Simulation summary

Task: estimate the vdW-DF2 result for In5C3N in P63mc (-1.5% biaxial strain in the (10-10) plane).
Answer: energy relative to the unstrained cell 3.444 meV/atom and mean in-plane stress, positive in tension -1.846 GPa

Task: estimate the r2SCAN meta-GGA result for Al6 Cu3 Ir1 in P3m1.
Answer: volume 14.9 Å³ per atom

Task: estimate the MACE-MPA-0 (machine-learned potential) result for Fe3 W1 in P4/mmm.
Answer: elastic constant C44 100.6 GPa, Poisson's ratio (Hill average) 0.333, longitudinal speed of sound in a polycrystal 5.068 km/s, transverse speed of sound in a polycrystal 2.537 km/s and elastic Debye temperature 363.8 K

Q: What does DFT (PBEsol) give for Cu1 Ge2 P3 in Imm2?
A: The elastic Debye temperature is 426.0 K.
As measured, Cu1 Ge2 P3 (sphalerite, F-43m) has a Debye temperature of 710 K (calorimetric, high-temperature limit, approximate, from heat capacity at 180-550 K, heat flow calorimetry).

Task: estimate the PET-MAD-S 1.6 (machine-learned potential) result for ordered Pb₃Ge₂Se₂Te₀.₅S₂.₅ in Pm.
Answer: formation energy -0.45 eV per atom

Task: estimate the r2SCAN meta-GGA result for Co4 Ga5 Rh1 in P4/mmm (+1% uniaxial strain along [001], other dimensions held).
Answer: magnetic moment 0.19 μB per atom

Task: estimate the r2SCAN meta-GGA result for Rb1 S2 Y1 in R3̄m (+2.4% shear strain between [11-20] and [0001]).
Answer: energy relative to the unstrained cell 1.376 meV/atom and shear stress 0.669 GPa

Task: estimate the DD-RSH-CAM result for SrLaPSe in R3m.
Answer: theoretical smallest direct gap 2.058 eV

Task: estimate the DFT (PBEsol) result for RuAgCo2Al4 in I4/mmm (remark: without LO-TO splitting).
Answer: highest zone-center phonon 377 cm⁻¹

Task: estimate the GW (G0W0 from HSE06) result for ZnSe in I-43m.
Answer: theoretical smallest direct gap 3.388 eV and median energy of the optical transitions 7.106 eV
Measurements on ZnSe (cubic, F-43m) find a band gap of 2.67 eV (300 K).

Task: estimate the GAM result for PbZn4SSe4 in I-4m2.
Answer: volume 26.9 Å³ per atom

Q: What does DFT (PBEsol) give for MnFe8Pt2Pd in Amm2 (+6.75% shear strain between [001] and [010]) (remark: not the ground state)?
A: The magnetic moment is 2.10 μB per atom.

Task: estimate the DFT (PBEsol) result for ordered IrSbSe₀.₂₅S₀.₇₅ in R3.
Answer: hole mass (harmonic mean over directions) 0.446 m_e

Q: What does SevenNet-0 (machine-learned potential) give for cubic SrHfO₃ (started as Pmmm)?
A: The volume is 14.2 Å³ per atom.

Q: What does MS1 give for Ag2 Be1 S4 Si1 in P1 (remark: doubtful: it includes the strain energy of another functional's geometry)?
A: The formation energy is -0.53 eV per atom.

Q: What does WC give for Co1 Ir2 Y2 in Immm (at 15 GPa)?
A: The magnetic moment is 0.17 μB per atom.

Q: What does optB88-vdW+U give for Al1 Cu2 Eu1 in R3̄m?
A: The density of states within about 0.2 eV of the Fermi level is 0.514 states/eV per atom, the mean Fermi velocity is 5.816 10⁵ m/s, the spin polarisation near the Fermi level is 2.51 % and the largest spin moment on one atom is 6.752 μB.

Task: estimate the DFT (PBEsol) result for La3 Li3 Sb4 in I4̄3d.
Answer: hole mass (harmonic mean over directions) 0.468 m_e

Task: estimate the DFT-LDA result for FeCo6Ge in P-6m2.
Answer: formation energy -0.05 eV per atom

Task: estimate the PET-OMat-S (machine-learned potential) result for La1 O3 V1 in Imma.
Answer: shear modulus (Hill average) 42.48 GPa, Young's modulus (Hill average) 117.5 GPa, Poisson's ratio (Hill average) 0.383, longitudinal speed of sound in a polycrystal 5.979 km/s, transverse speed of sound in a polycrystal 2.601 km/s and elastic Debye temperature 376.1 K
As measured, La1 O3 V1 (Pnma) has a Debye temperature of 235 K.

Q: What does PBEsol+DMFT give for mawsonite (Cu₆Fe₂SnS₈) (+3% biaxial strain in the (001) plane) (remark: not the ground state)?
A: The largest lasting moment of a d shell in the paramagnet is 2.779 μB and the largest instantaneous moment of a d shell is 2.965 μB.

Q: What does DFT (PBEsol) give for P2Ir2O7 in Fd-3m?
A: The formation energy is -0.75 eV per atom.

Task: estimate the r2SCAN meta-GGA result for Co2 Ni4 Pd1 Pt1 in Pmm2.
Answer: magnetic moment 0.98 μB per atom

Q: What does r2SCAN meta-GGA give for C3 Lu1 N1 Y7 in R3m (at 3 GPa)?
A: The volume is 21.3 Å³ per atom.

Q: What does r2SCAN meta-GGA give for PtNi6Au in P4/mmm (-1.5% biaxial strain in the (001) plane)?
A: The magnetic moment is 0.60 μB per atom.

Q: What does DFT (PBEsol) give for YLuAu6 in Pmm2 (+0.75% uniaxial strain along [001])?
A: The volume is 18.8 Å³ per atom.

Q: What does DFT (PBEsol) give for Fe1 Rh4 in R3̄m (at 8 GPa) (remark: doubtful)?
A: The magnetic moment is 0.49 μB per atom.

Task: estimate the PET-OMat-S (machine-learned potential) result for Cu4 Ir1 Ti1 in F4̄3m (+1.2% biaxial strain in the (001) plane).
Answer: energy relative to the unstrained cell 3.240 meV/atom and mean in-plane stress, positive in tension 3.318 GPa

Task: estimate the vdW-DF2 result for Ge1 Ti1 Zr1 in P6̄2m (at 15 GPa).
Answer: volume 17.8 Å³ per atom

Q: What does DFT (PBEsol) give for Al1 Co1 Pt1 in Pnma?
A: The formation energy is -0.55 eV per atom.

Q: What does DFT (PBEsol) give for ordered Cs₂NaSb₀.₅P₀.₅ in P6̄m2?
A: The lowest optical phonon at the zone centre (negative if imaginary) is 36.11 cm⁻¹.

Q: What does r2SCAN meta-GGA give for Cs2 In1 Sb1 in P2₁/m (+1% uniaxial strain along [010])?
A: The volume is 49.9 Å³ per atom.